DFT results

formula & system & functional & remark & result \\
\hline
bare TiN(111), ending in Ti & surface Ti atom (bonded to 3 N, and to O and Ru of the adsorbate; 0.2 Å above the adsorbate-free surface's top heavy atom) beside reacted RuO4 (split into Ru (on Ti) and 4 × O (on Ti)), coverage 1.08 per nm² & r²SCAN ΔSCF on r²SCAN+rVV10 geometries & its lab check passed, but had no case like this; its calibration, in a metal, may not carry over; other products may be lower & Ti 2p3/2 core-level binding energy relative to E$_F$ (calibrated against one experimental peak) 454.66 eV \\
pristine C54 TiSi$_2$(001) & surface Ti atom (bonded to 8 Si, and to Cl and Mo of the adsorbate; 0.1 Å above the adsorbate-free surface's top heavy atom) beside reacted MoOCl4 (split into Cl2Mo (on Si and Ti), O (on Si and Ti) and 2 × Cl (on Ti)), coverage 0.64 per nm² & r²SCAN ΔSCF on r²SCAN+rVV10 geometries & its lab check passed, but had no case like this; the thin slab distorts; the surface is metastable, as it has a lower form; its calibration, in a metal, may not carry over; other products may be lower & Ti 2p3/2 core-level binding energy relative to E$_F$ (calibrated against one experimental peak) 454.05 eV \\
hydroxylated anatase TiO$_2$(001) surface (4.7 terminal OH/nm²) & Ti atom (in C3H8O2Ti; bonded to 2 O, and to 2 O of the surface) of the adsorbed product of the step (O)2Ti(OiPr)2* + H2O → (O)2Ti(OH)(OiPr)* + iPrOH (earlier: Ti(OiPr)4 binds at O-H and loses OiPr as iPrOH, then the grafted group loses OiPr as iPrOH to another O-H), coverage 0.78 per nm² & PBEsol ΔSCF on r²SCAN+rVV10 geometries & its lab check passed, but had no case like this; the real surface's full reconstruction is left out; its calibration, in a metal, may not carry over; the product may have lower forms; less sure for a transition metal in a compound & E$_B$(Ti 2p3/2) (adsorbate-free surface E$_{vac}$ = 0, calibrated to one experimental line) 462.41 eV \\
TiN(111)/m-HfO$_2$(001)/TiN(111) stack & Ti atom (bonded to 3 N at 2.01 to 2.10 Å and 2 O at 2.02 to 2.19 Å; 2.0 Å from the defect's centre; in the electrode's outer plane) at an O vacancy (0.9 Å outside the electrode's outer plane) in a stack & LAK ΔSCF on r²SCAN geometries & atoms' shifts narrowly missed their lab check; one small model of the interface & Ti 2p3/2 BE (vs. E$_F$, calibrated to one measured line) 454.58 eV; Ti 2p binding energy shift with respect to the average peak position within the electrode without the defect -0.50 eV \\